Simulation summary

## Ga-Zn-O in the amorphous phase (Ga:Zn at. ratio 1:1), O atom (bonded to 1 Ga and 3 Zn; 3.34 Å from the defect) at an O vacancy holding two H (charge +2; as one H on metal and a hydroxyl; the missing O was bonded to 2 Ga and 1 Zn; nearest metals Ga at 1.5 Å, Zn at 2.4 Å, Ga at 2.5 Å, Zn at 3.1 Å and Zn at 3.3 Å)
HSE06 on r²SCAN geometries results
remark: such values missed their lab check; a learned potential made the glass
¹⁷O quadrupolar coupling constant C_Q: -2.96 MHz

## 4H-SiC, $\mathrm{B_{Si}}$–$\mathrm{O_{C}}$ center, 4H polytype, charge +1, Cs symmetry, local vibrational mode: the 2nd highest of 2, mostly of atoms other than the defect's B and O, in a phonon gap
RPBE at r²SCAN's lattice results
remark: its lab check passed, but had no case like this
harmonic vibrational frequency: 696 cm^-1

## ligand release Al(N(CH$_{3}$)$_{2}$)F$_{2}$* → AlF$_{2}$* + N(CH$_{3}$)$_{2}$* on the Al-terminated D023 ZrAl$_{3}$(110) slab
optB88-vdW//rev-vdW-DF2 results
remark: the same calculation in rev-vdW-DF2 missed its lab check
activation barrier relative to the adsorbed reactant: 0.87 eV
transition-state level on the energy profile, with the gas-phase reactant as zero: -1.82 eV

## Mo((CH3)3CN)2(N(CH3)2)2 adsorbed on Mo(321) precovered with 7.8 O per nm², 1.67 nm² cell
rev-vdW-DF2 results
remark: this method missed its lab check on clean surfaces; the layer rearranges into a higher form than its reference, and a lower one may exist; it may split as it lands; an adsorbed state may be short-lived
coverage-induced change in adsorption energy from the clean surface (positive if weaker): 1.98 eV

## In-Zn-O in the amorphous phase (In:Zn at. ratio 1:5), O atom (of a hydroxyl; neighbours Zn at 2.01 Å (which has 4 O), Zn at 2.10 Å (4 O), In at 2.15 Å (5 O); H at 0.997 Å; 1.0 Å from the defect) at interstitial H (charge +1; as a hydroxyl; nearest metals Zn at 2.4 Å, Zn at 2.4 Å, Zn at 2.5 Å, Zn at 2.6 Å and Zn at 2.7 Å)
r²SCAN with a full core hole results
remark: such values missed their lab check; a learned potential made the glass; includes a lasting rearrangement of the glass
defect-induced shift of the same atom's O K-edge onset: 1.96 eV
O K-edge XANES centroid shift (same atom, with defect minus without): 1.35 eV

## free-standing (100) slab of polar orthorhombic (Pca21) HfO$_{2}$ with 6 cation layers, polar axis c, 1×2 cell, bare, doped with 1 Be for Hf and 1 O vacancy per 51 Å² cell, dopants in the second cation layer
r²SCAN on r²SCAN+rVV10 geometries results
remark: the same calculation in r2SCAN+rVV10 missed its lab check; the doped film is only metastable with the dopants in the middle; includes a rearrangement of a face with the dopants in the middle
ΔE$_{seg}$(Be) relative to the middle of the film, < 0 if favorable: -0.679 eV per Be

## reaction Rh(C2H4)2(acac)* → Rh(CH3C(O)CHC(CH2)O)(C2H4)2* + H* on Rh(111) precovered with 5.7 NH per nm², 1.57 nm² cell, acac: acetylacetonate
r²SCAN+rVV10//rev-vdW-DF2 results
remark: the same calculation in rev-vdW-DF2 missed its lab check on clean surfaces' barriers; the barrier may be far too high, as the path may not begin at the reactant's lowest pose; the slab's lower magnetic state isn't used
activation barrier relative to the adsorbed reactant: 0.68 eV

## amorphous In-Ga-Zn-O (In:Ga:Zn = 2:1:1), O atom (bonded to 2 In and 1 Zn; 3.65 Å from the defect) at an O vacancy holding one H (charge -1; as H on metal; the missing O was bonded to 3 In and 1 Zn; nearest metals Zn at 1.7 Å, In at 1.9 Å, In at 2.0 Å, In at 2.4 Å and Ga at 3.7 Å)
LAK on r²SCAN geometries results
remark: such values missed their lab check; a learned potential made the glass; it may ionize in a larger cell; metals trap two of the electrons, and in HSE06 such forms are almost never as stable as charge +1
¹⁷O quadrupolar coupling constant C_Q: 4.20 MHz

## zircon (ZrSiO$_{4}$), $\mathrm{Al_{Si}}$ center, charge 0, spin 1/2, about Cs symmetry, nucleus: O with 1 Al at 1.82 Å and 2 Zr at 2.22 to 2.36 Å, with the most spin
DD-PBE0 on HSE06 geometries results
remark: a lower, rearranged state exists
¹⁷O Fermi contact term: -47.7 MHz
uniaxial hyperfine constant b of the oxygen-17 nucleus (A∥ = a + 2b): -127 MHz
eQV_zz/h at the ¹⁷O nucleus: -14.8 MHz
site spin magnetisation (Voronoi-cell integration): 0.861 electrons

## a-SiO$_{2}$ (normal density, bond-switching model), reaction Si-O + HCl → Si-Cl + H-O of one molecule with one Si-O bond, at one 1.63 Å bond picked for a low product, with the attacked Si bonded to 4 O, and the leaving O to 2 Si at an angle of 130° to the bond
r²SCAN on r²SCAN+rVV10 geometries results
remark: not checked against measurements; the glass is a bond-switching model
pre-reaction complex (PRC) formation energy from the free gas molecule and the empty glass host: -0.07 eV

## clean wurtzite ZnO(10$\bar{1}$0), O atom (in ClMoO2; bonded to Mo) of reacted MoO2Cl2 (split into ClMoO2 (on O and Zn) and Cl (on Zn)), coverage 0.75 per nm²
HSE06 ΔSCF on r²SCAN+rVV10 geometries results
remark: not checked against measurements; other products may be lower
O 1s core-electron binding energy shift (ΔCEBE) relative to O bound to Mo in an isolated MoO$_{2}$Cl$_{2}$ molecule: -2.46 eV

## unfunctionalized (0001) face of hexagonal La$_{2}$O$_{3}$, Hf atom (bonded to 4 N, and to O of the surface) of intact adsorbed Hf(NMe2)4, coverage 0.83 per nm²
PBEsol ΔSCF on r²SCAN+rVV10 geometries results
remark: its lab check passed, but had no case like this; its calibration, in a metal, may not carry over; a little less sure, as it converged slowly; less sure for a transition metal in a compound
binding energy E$_{b}$ of the hafnium 4f7/2 level with respect to the vacuum level of the surface without adsorbates (calibrated to one measured line): 19.60 eV

## elementary step CHCHCCO* + * → CHCHC* + CO* on Ir(100)
harmonic transition-state theory on RPBE//rev-vdW-DF2 results
lg(k$_{fwd}$/s⁻¹) at 200 °C: 8.9
lg(k$_{fwd}$/s⁻¹) at 300 °C: 9.7
lg(k$_{fwd}$/s⁻¹) at 400 °C: 10.2
log10 of the reverse rate coefficient in s⁻¹ per surface site at 300 °C, for unit coverages of the reacting species: 1.9

## interstitial H near the interface of Al2SiO5 on GaN(0001), 0.3 Å into the GaN from interface 2, the N face, (000-1), of GaN against Al2SiO5, bonded to 1 N at charge +1, bonded to 1 Si at charge -1
DFT-HSE06 results
remark: one site in one model; a metastable level; the H stays a proton, with its electrons on the stack's own atoms; this method missed its lab check; includes rebonding
defect transition level above the valence band of GaN for charge -1 → 0, without lattice relaxation after the transition: 0.99 eV
reorganisation energy released in charge state 0 after vertical charge transition from -1: 1.41 eV
ΔQ between the relaxed geometries of charge states 0 and -1: 6.8 amu^½ Å

## third transition state in the aqueous cleavage of the Si-N bond of Si(NHSiH3)(NH2)2-NH2 (a cluster model of silicon nitride) by two HF, 3 further explicit waters, etchant at 1 mol/L, its parts already together, associative path; at this point: Si-O forms and H transfer
ωB97M-V/SMD//B3LYP-D4 results
bond order (Wiberg) of the Si–N linkage to the departing fragment: 0.75
q$_{IAO}$(central Si): 1.78 e
IAO charge on the leaving N: -0.99 e
Wiberg bond index of the forming Si–O bond: 0.12

## wurtzite AlN with 25% Zn and 25% Ge on the cation sublattice, stress-free, one quasi-random Al24Zn12Ge12N48 cell, lowest unconstrained path found for polarization reversal in 48 formula units
DFT-PBEsol results
remark: not checked against measurements
ferroelectric switching energy barrier: 99.2 meV per formula unit

## two-step thermal ALD of Ru on Ru(10$\bar{1}$1), with a Ru(C5H4Et)2 dose followed by an O$_{3}$ dose, doses: 10 Pa for 2 s then 100 Pa for 10 s, with 5 s purges
a mean-field microkinetic model on optB88-vdW//rev-vdW-DF2 (worse than guessing on published processes) results
remark: this model missed its lab check; the model has no sink for the precursor's carbon, so any that stays limits growth; saturation is unsure, as dense layers rebuild the surface; no growth of Ru, with solid RuO2 favoured; that may be false, as this functional puts deposition too far uphill
net growth per cycle of ruthenium at a deposition temperature of 100 °C: 0.00 atoms/nm²

## hydroxylated rutile SnO$_{2}$(110) with 4.7 terminal OH and 4.7 bridging OH per nm², reaction O-H* + Ga(NMe2)3 → O-Ga(NMe2)2* + HNMe2 (first ligand exchange), 1.29 nm² cell
HSE06-D3(BJ)//r²SCAN+rVV10 results
remark: r2SCAN+rVV10 missed its lab check on barriers; no saddle was found; sensitive to the slab's thickness; the barrier from the intact adsorbed state is unknown; the path ends above the lowest product, and the step's own rise may be far lower
energetic span of the reaction path, desorption included (largest rise from any state to a later one): 1.73 eV

## H$_{3}$PO$_{4}$-assisted hydrolysis of the Si–N bond of SiF$_{2}$-NH in the SiF$_{2}$NH(SiH$_{2}$NH) ring (a silicon nitride cluster model) in aqueous solution, 3 further explicit waters, etchant at 1 mol/L, associative path
r²SCAN-D4/SMD//B3LYP-D4 results
remark: this method missed its lab check; in ωB97M-V/SMD it lies below a neighboring minimum, so is no barrier from that side
ΔG‡ of TS4 (H transfer) measured from the separated reactants at 25 °C: -44.7 kJ mol⁻¹

## In-Zn-O in the amorphous phase (In:Zn at. ratio 5:1), O atom (bonded to 3 In and 1 Zn; 2.89 Å from the defect) at interstitial H (charge +1; as a hydroxyl; nearest metals Zn at 2.5 Å, Zn at 2.5 Å, In at 2.7 Å, In at 2.7 Å and In at 2.8 Å)
DFT-r2SCAN results
remark: such values missed their lab check; a learned potential made the glass
¹⁷O quadrupolar coupling constant C_Q: -1.58 MHz
η$_{Q}$: 0.60

## (V_O + H) complex near the interface of a HfO$_{2}$/SiO$_{2}$ stack on a Si(001) substrate, 0.1 Å into the amorphous SiO2 from interface 1, the upper (001) face of Si against SiO2
DFT-HSE06 results
remark: one site in one model; this method missed its lab check
ε(+1/-1) − E$_{VBM}$, Si: 0.83 eV

## F diffusion along the coincidence interface of Ru(0001) with Ti-terminated TiN(111), matched at 16:13 surface cells, rotated by 13.9°, TiN strained by 0.3% and 0.3%
DFT-PBEsol results
remark: the same calculation in r2SCAN missed its lab check; an idealized interface
E$_{seg}$ relative to the most stable bulk Ru site (negative = bound): -3.61 eV

## p(2×2) asymmetric-dimer reconstruction of clean Ge(100), W atom (in C5O5W; bonded to 5 C, and to Ge of the surface) of reacted W(CO)6 (split into C5O5W (on Ge) and CO (on Ge)), coverage 0.78 per nm²
r²SCAN+rVV10 results
remark: other products may be lower
shortest W-C bond distance: 2.00 Å
max. W-C bond distance: 2.04 Å
W–Ge(surf) bond length: 2.64 Å
vertical position with respect to the top non-H surface atom prior to adsorption: 2.2 Å

## amorphous In$_{2}$O$_{3}$ (a-In$_{2}$O$_{3}$), O atom (bonded to 4 In; 2.88 Å from the defect) at an O vacancy (charge 0; the missing O was bonded to 4 In; nearest metals In at 1.7 Å, In at 2.2 Å, In at 2.3 Å, In at 2.6 Å and In at 3.8 Å)
DFT-r2SCAN results
remark: not checked against measurements; a learned potential made the glass; it may ionize in a larger cell; includes a lasting rearrangement of the glass; with the core hole its sign may differ
initial-state O 1s core-level binding energy shift relative to the O average in the defect-free film: 0.63 eV
initial-state O 1s core-level shift (CLS) from the same atom's binding energy in the pristine structure: 0.19 eV